Simulation summary

[LAK ΔSCF on r²SCAN geometries] amorphous In-Ga-Zn-O (In:Ga:Zn = 2:3:1), Ga atom (with a share of the trapped electrons; neighbours O at 1.87, 1.89 and 1.93 Å; nearest metal In at 2.69 Å; 1.6 Å from the defect) at an O vacancy (charge 0; the missing O was bonded to 1 In and 2 Ga; nearest metals Ga at 1.6 Å, In at 1.7 Å, Ga at 2.8 Å, Ga at 3.2 Å and Ga at 3.6 Å) (remark: not checked against measurements; a learned potential made the glass; includes a lasting rearrangement of the glass): core-electron binding energy shift ΔCEBE of Ga 2p from the Ga mean in the defect-free film = -0.34 eV
[LAK ΔSCF on r²SCAN geometries] amorphous In-Ga-Zn-O (In:Ga:Zn = 3:2:1), Ga atom (neighbours O at 1.85, 1.91, 2.04 and 2.09 Å; H at 1.62 Å; nearest metal In at 3.07 Å; 1.62 Å from the defect) at an O vacancy holding one H (charge -1; as H on metal; the missing O was bonded to 2 In and 1 Ga; nearest metals Ga at 1.9 Å, In at 2.3 Å, In at 2.3 Å, In at 3.3 Å and In at 3.5 Å) (remark: not checked against measurements; a learned potential made the glass; it may ionize in a larger cell; metals trap two of the electrons, and in HSE06 such forms are almost never as stable as charge +1; without the cell's charged background, about 0.2 eV higher per unit of positive charge): core-electron binding energy shift ΔCEBE of Ga 2p from the Ga mean in the defect-free film = -0.20 eV
[LAK ΔSCF on r²SCAN geometries] a-InGaZnO4 at a low density of 5.24 g/cm³, Ga atom (neighbours O at 1.82, 1.90, 1.91 and 2.31 Å; H at 1.64 Å; nearest metal In at 3.02 Å; 1.64 Å from the defect) at an O vacancy holding two H (charge 0; as two H on metals; the missing O was bonded to 1 In, 1 Ga and 1 Zn; nearest metals Ga at 1.7 Å, Zn at 2.0 Å, In at 2.6 Å, Zn at 3.0 Å and In at 3.6 Å) (remark: not checked against measurements; a learned potential made the glass; includes a lasting rearrangement of the glass): core-electron binding energy shift ΔCEBE of Ga 2p from the Ga mean in the defect-free film = 0.30 eV
[r²SCAN ΔSCF] amorphous In-Ga-Zn-O (In:Ga:Zn = 1:3:2), Ga atom (neighbours O at 1.78, 1.82, 1.87 and 1.95 Å; nearest metal Ga at 2.75 Å; 2.37 Å from the defect) at an O vacancy (charge +2; the missing O was bonded to 1 In and 2 Ga; nearest metals Ga at 2.4 Å, In at 2.5 Å, Ga at 2.5 Å, Zn at 2.9 Å and Zn at 3.3 Å) (remark: not checked against measurements; a learned potential made the glass; without the cell's charged background, about 0.2 eV higher per unit of positive charge): core-electron binding energy shift ΔCEBE of Ga 2p from the Ga mean in the defect-free film = 0.44 eV
[r²SCAN ΔSCF] 4H-CSi, substitutional gallium impurity at the silicon site next to an oxygen interstitial, 4H polytype, charge +1, on the Si site with 4 C at 1.88 to 1.89 Å and the C site with 4 Si at 1.88 to 1.90 Å, atom: Ga with 3 C at 1.93 to 1.97 Å and 1 O at 2.08 Å, part of the defect (remark: such values missed their lab check, which had only other elements): Ga 2p core-level binding energy shift relative to substitutional Ga on the Si site in charge state -1 = 1.78 eV, initial-state component of the Ga 2p XPS chemical shift, referenced to gallium substituting for silicon in the -1 charge state = 1.74 eV, final-state contribution to the Ga 2p core-level shift relative to Ga on the Si site in charge state -1 = 0.04 eV
[HSE06 ΔSCF on r²SCAN geometries] Ga2O3 with an amorphous structure, Ga atom (with a share of the trapped electrons; neighbours O at 1.92, 1.95 and 1.97 Å; H at 1.95 Å; nearest metal Ga at 2.48 Å; 1.46 Å from the defect) at an O vacancy holding one H (charge -1; as H on metal; the missing O was bonded to 3 Ga; nearest metals Ga at 1.5 Å, Ga at 1.8 Å, Ga at 2.2 Å, Ga at 3.3 Å and Ga at 3.4 Å) (remark: not checked against measurements; a learned potential made the glass; metals trap two of the electrons; without the cell's charged background, about 0.2 eV higher per unit of positive charge): core-electron binding energy shift ΔCEBE of Ga 2p from the Ga mean in the defect-free film = -0.48 eV
[HSE06 ΔSCF] a-Al2O3/a-InGaZnO4 stack, Ga atom (bonded to 5 O at 1.86 to 2.00 Å; 2.7 Å from the defect's centre; 0.8 Å into the amorphous InGaZnO4 from the interface) at an O vacancy with added S (charge +6; 2.3 Å into the amorphous InGaZnO4 from the interface) in a stack (remark: atoms' shifts narrowly missed their lab check; one small model of the interface; includes a wider rearrangement of the stack; an unsure alignment; atoms move off their sites; the passivant doesn't stay bonded at the defect): Ga 2p chemical shift relative to the same atom in the absence of the defect = 1.34 eV
[HSE06 ΔSCF] SiO2-on-GaN heterostructure with (1-100) substrate orientation, Ga atom (bonded to 1 O at 1.79 Å and 3 N at 1.92 to 1.95 Å; 1.9 Å from the defect's centre; 0.8 Å into the GaN from the interface) at an N dangling bond (backed by three Ga) (charge 0; spin moment 1 μB; 1.0 Å into the GaN from the interface) in a stack (remark: atoms' shifts narrowly missed their lab check; one small model of the interface; the mean of any spin-split line): Ga 2p chemical shift relative to the same atom in the absence of the defect = -0.05 eV
[LAK ΔSCF on r²SCAN geometries] amorphous In-Ga-O with In:Ga = 2:1, random atom, without defects (remark: not checked against measurements; a learned potential made the glass): Ga 2p BE shift vs. the defect-free film's Ga mean (average of 16 sites) = 0.01 eV, Ga 2p core-level shift (CLS) from the mean Ga 2p BE of the defect-free film, minimum across 16 sites = -0.67 eV, Ga 2p chemical shift with respect to the average Ga 2p binding energy in the defect-free film, highest of 16 sites = 0.48 eV, 1σ of the Ga 2p CLS (N = 16 sites) = 0.28 eV, mean Ga 2p binding energy of the 7 sites bound to 4 O minus that of all Ga atoms in the defect-free film = 0.07 eV, mean Ga 2p binding energy of the 8 sites bound to 5 O minus that of all Ga atoms in the defect-free film = 0.04 eV
[HSE06 ΔSCF on r²SCAN geometries] amorphous Ga-Zn-O with Ga:Zn = 5:1, Ga atom (with a share of the trapped electrons; neighbours O at 1.89, 1.90, 1.95 and 2.10 Å; nearest metal Ga at 2.38 Å; 1.45 Å from the defect) at an O vacancy with one H 3.9 Å away (charge -1; as H on metal; the missing O was bonded to 2 Ga and 2 Zn; the metals nearest to the vacant site are Ga at 1.4 Å, Ga at 1.7 Å, Ga at 2.1 Å, Ga at 3.0 Å and Ga at 3.6 Å) (remark: not checked against measurements; a learned potential made the glass; metals trap two of the electrons; without the cell's charged background, about 0.2 eV higher per unit of positive charge): core-electron binding energy shift ΔCEBE of Ga 2p from the Ga mean in the defect-free film = -0.89 eV
[r²SCAN ΔSCF on HSE06 geometries] a-Al2O3/a-In3GaZn2O8 stack, Ga atom (bonded to 4 O at 1.86 to 1.89 Å; 2.9 Å from the defect's centre; 1.2 Å into the amorphous In3GaZn2O8 from the interface) at an O vacancy (charge +2; 1.1 Å into the amorphous In3GaZn2O8 from the interface) in a stack (remark: atoms' shifts narrowly missed their lab check; one small model of the interface; includes a wider rearrangement of the stack): Ga 2p chemical shift from the average binding energy in the bulk-like region of the amorphous In3GaZn2O8 in the absence of the defect = 0.95 eV
[LAK ΔSCF on r²SCAN geometries] amorphous Ga-Zn-O with Ga:Zn = 2:1, Ga atom (neighbours O at 1.83, 1.85 and 1.94 Å; H at 1.58 Å; nearest metal Ga at 2.95 Å; 1.58 Å from the defect) at interstitial H (charge -1; as H on metal; nearest metals Ga at 1.6 Å, Zn at 2.1 Å, Zn at 2.8 Å, Ga at 2.9 Å and Zn at 3.5 Å) (remark: not checked against measurements; a learned potential made the glass; usually not the lowest form at this charge; includes a lasting rearrangement of the glass; without the cell's charged background, about 0.2 eV higher per unit of positive charge): core-electron binding energy shift ΔCEBE of Ga 2p from the Ga mean in the defect-free film = -0.25 eV